| Compound | Space group | Theory | Calculated band gap [eV] |
|---|---|---|---|
| ordered TaTe$_{1.75}$S$_{0.25}$ | Pm, no. 6 | LDA | 0.0 |